Calculated properties

r²SCAN gives the (001) surface of MoSi2-type Hf2Cu (space group I4/mmm) (ending in half a plane of Cu over Hf) an outward relaxation of surface Cu atoms relative to the slab center of -0.16 Å.

r²SCAN gives the (101̄1) surface plane of scandium(III) sulfide (Sc₂S₃) (space group No. 148) (a half layer of Sc termination above S and S, from the bulk band edges) an electron affinity χ of 4.1 eV.

r2SCAN with HSE06 band edges gives a silicon dopant on an arsenic site (Si_As) in titanium pyroarsenate (TiAs₂O₇) (space group No. 15) a number of unpaired electrons per defect of charge +2 of 1, a number of unpaired electrons per defect of charge +1 of 0.00 and a number of unpaired electrons per defect of charge -1 of 0.00.

r2SCAN+U predicts that SrV₃O₇(011) surface (space group No. 59) (2 O termination above Sr, from the bulk band edges) has an electron affinity χ of 2.4 eV.

HSE gives a vacancy of Ga next to interstitial H in zinc-blende GaP (space group F-43m) (remark: v_Ga can rearrange into a lower defect) a pairing energy (V_Ga⁻¹ + Hᵢ⁺¹ → (V_Ga–Hᵢ)⁰, energy released on pairing) of 2.19 eV, a pairing energy (V_Ga⁻² + Hᵢ⁺¹ → (V_Ga–Hᵢ)⁻¹, energy released on pairing) of 2.50 eV and a pairing energy (V_Ga⁻³ + Hᵢ⁺¹ → (V_Ga–Hᵢ)⁻², energy released on pairing) of 2.84 eV.

r²SCAN predicts that a neutral vacancy on the lanthanum sublattice (V_La) in La₃Ni₂Pt₂Ge₄ (space group No. 71) (La-rich chemical potentials, position 4j, (x, y, z) = (0.5, 0, 0.35)) has a formation energy of 4.5 eV.

HSE predicts that a gallium–hydrogen defect pair (Ga_Al–Hᵢ) in theta-alumina has a pairing energy (Ga_Al⁰ + Hᵢ⁺¹ → (Ga_Al–Hᵢ)⁺¹, energy released on pairing) of 0.05 eV and a pairing energy (Ga_Al⁰ + Hᵢ⁻¹ → (Ga_Al–Hᵢ)⁻¹, energy released on pairing) of 0.07 eV.

HSE gives ordered Mg₀.₄Cd₀.₆Te₀.₂S₀.₈(001) surface (space group No. 119) (a half layer of Te termination above Cd, from the bulk band edges) an electron affinity χ of 4.8 eV.

r²SCAN predicts that a random alloy of Cu3As0.75Sb0.25Se4 (space group I-42m) has a ΔHf of -0.2 eV/atom.

r2SCAN+rVV10 gives the (110) surface plane of zinc telluride (ZnTe) (ZnTe termination above ZnTe) an outward relaxation of surface Zn atoms relative to the slab center of -0.55 Å and an outward relaxation of surface Te atoms relative to the slab center of 0.20 Å.

r²SCAN gives SrGd₂O₄ (space group No. 62) a ΔHf of -3.5 eV/atom.

HSE predicts that a vacancy–hydrogen defect pair (V_Ge–Hᵢ) in rutile germanium dioxide (remark: the host may rearrange around v_Ge–H_i(+1); v_Ge–H_i can rearrange into a lower defect; v_Ge(0) can rearrange into a lower defect; the host may rearrange around v_Ge(0); v_Ge can rearrange into a lower defect) has a pairing energy (V_Ge⁰ + Hᵢ⁺¹ → (V_Ge–Hᵢ)⁺¹, energy released on pairing) of 1.77 eV.